Simulation summary

* Cd$_2$MgSe$_2$Te (#156): PET-MAD-S 1.6 (machine-learned potential) formation energy -0.88 eV/atom
* Cu$_2$IrGa (#123): AM05 (remark: doubtful: it includes the strain energy of another functional's geometry) formation energy -0.21 eV/atom
* BaAu (#194): PET-OMAD-S (machine-learned potential) formation energy -0.56 eV/atom
* HfTiNbSn (#99): r2SCAN+SOC formation energy -0.28 eV/atom